Calculations on Rh<sub>2</sub>IrMg<sub>6</sub> [P-3m1, #164] with AM05 yield an electronic density of states near the Fermi level (within about 0.2 eV) of 0.326 states/eV per atom.